Compound  Symmetry  Functional  Lowest q = 0 optical phonon frequency ν_opt (minus sign if imaginary) [cm^-1]
CuHg₂GaSe₄  I4̄  SevenNet-0 (machine-learned potential)  29.21